Simulation summary

Compound; Symmetry; System; Method; Remark; Result
Nb2B3; Cmcm; (001) surface, 4.7 Å film; DFT-HSE06; -; theoretical band gap 0.0 eV
CoCuAl6; Pmmm, no. 47; neutral point defect V_Co, supercell size: 32 atoms; TM; -; density of states within about 0.4 eV of the Fermi level 0.430 states/eV per atom
Ca2Pt3PdAl4; P-4m2, no. 115; point defect Ag_Pt (4-fold site), 1/12 substitution; r²SCAN-L; doubtful: it includes the strain energy of another functional's geometry; substitution energy 2.0 eV
Mo2PtC; P-3m1, no. 164; point defect N_C, 1/9 substitution; r²SCAN+SOC; -; density of states within about 0.4 eV of the Fermi level 0.667 states/eV per atom
PtGeTe; Pca21, no. 29; (010) facet, t_film = 18.9 Å; DFT-PBEsol; -; work function 4.9 eV
La4ZnAl2; R-3m, no. 166; (10-11) facet, t_film = 8.9 Å; DFT-HSE06; -; work function 3.0 eV
CuNiP; F-43m; Co substituting for Ni, 1 in 8; DFT-PBEsol; -; substitution energy 0.1 eV
Bi4Sb2Se9; P-1, no. 2; -; PET-OMat-S+D3(BJ) (machine-learned potential); -; "shear modulus (Hill average) 19.40 GPa; Young's modulus (Hill average) 49.43 GPa; highest zone-centre vibration of the computed cell 187.8 cm⁻¹; energy of mixing from Bi2Se3 and Sb2Se3 in the R-3m structure -2.775 meV/atom; Poisson's ratio (Hill average) 0.274"
Cs2CaZn2SeS3; Cm, no. 8; -; DFT-PBEsol; -; "hole mass (harmonic mean over directions) 0.674 m_e; shear modulus (Hill average) 18.59 GPa; Young's modulus (Hill average) 46.57 GPa; highest zone-centre vibration of the computed cell 315.6 cm⁻¹; energy of mixing from Cs2CaZn2S4 and Cs2CaZn2Se4 in the C2/m structure 0.298 meV/atom; Poisson's ratio (Hill average) 0.253"
ordered InP0.75As0.25; P3m1, no. 156; (11-20) facet, t_film = 8.4 Å; HISS; -; theoretical band gap 2.4 eV
Ba2IrO4; I4/mmm; (100) surface, 6.0 Å film; DFT-PBEsol; -; surface energy 1.0 J/m²
In2GaAl2As5; C2/m; -; PET-MAD-S 1.6 (machine-learned potential); -; bulk modulus 74 GPa
Co5B2Si; Fmmm, no. 69; point defect Pt_Co (3-fold site), 1/20 substitution; AM05; -; "density of states within about 0.4 eV of the Fermi level 1.046 states/eV per atom; spin polarisation near the Fermi level -21.42 %; net spin moment of the cell 6.27 μB; largest spin moment on one atom 0.531 μB"
CaInGe; P63/mmc; Ti substituting for Ca (next to 6 Ge), 1 in 12; DFT-r2SCAN; doubtful; substitution energy 2.8 eV
hexagonal LiMnBO3; -; -; r²SCAN+rVV10; not the ground state; largest spin moment on one atom 4.282 μB
TlCdAsBr6; P312, no. 149; neutral point defect O_i, vs. pure elements, 27 atoms/cell; DFT-PBEsol; -; formation energy 0.1 eV
ScGaO3; C2/c; (001) surface, 10.6 Å film; DFT-HSE06; -; theoretical band gap 4.7 eV
Ba2TiSnS6; P4mm, no. 99; -; DFT-r2SCAN; doubtful: the cell and its end members may not have kept one structure; energy of mixing from BaTiS3 and BaSnS3 in the P4mm structure 43.45 meV/atom
InGaNAs; Cm; (010) surface, 3.7 Å film; rev-vdW-DF2; -; ionization potential 5.3 eV
Cu2TiTe3; P21/m, no. 11; -; rVV10; without LO-TO splitting; highest zone-center phonon frequency 257 cm⁻¹
Cr2GaSe4; Fd-3m, no. 227; neutral point defect Ga_Se, vs. pure elements, 28 atoms/cell; r²SCAN+rVV10; doubtful: it includes the strain energy of another functional's geometry; formation energy 2.3 eV
MgScGa; F-43m; (110) surface, 6.8 Å film; DFT-r2SCAN; -; surface energy 1.2 J/m²
SrPtPoO6; P312; -; HISS; -; theoretical smallest direct gap 3.688 eV
Fe7Co2; P-3m1; (10-10) surface, 10.3 Å film; MEAM (force field); -; surface energy 2.5 J/m²
BaAuZn2Si; I4mm, no. 107; (100) facet, t_film = 4.4 Å; DFT-PBEsol; -; surface energy 0.9 J/m²
Pb5Sn3SSe7; Pm, no. 6; neutral point defect Pb_Se (site 1 of 7), supercell size: 32 atoms; DFT-r2SCAN; -; theoretical gap between filled and empty levels 0.000 eV
ZrSnTe4; Cmc21, no. 36; 2D sheet, thickness of 2 layers; HSE12; -; ionization potential 5.0 eV
NaInSe2; R-3m, no. 166; (11-20) facet, t_film = 9.9 Å; PET-MAD-S 1.6 (machine-learned potential); -; surface energy 0.5 J/m²
scheelite LuVO4; -; point defect Sr_Lu, 1/4 substitution; DFT-PBEsol; -; substitution energy 3.8 eV
ordered Mg0.75Cd0.25Se; P-43m, no. 215; point defect Cu_Cd, 1/8 substitution; BLYP; -; "net spin moment of the cell 1 μB; largest spin moment on one atom 0.326 μB"
SrZnO2; Pna21, no. 33; point defect N_O (site 1 of 2), 1/16 substitution; PBEsol+D3(BJ); -; theoretical gap between filled and empty levels 0.464 eV
LaNiRhSn2; P4/nmm, no. 129; (100) facet, t_film = 8.8 Å; DFT-r2SCAN; -; surface energy 1.2 J/m²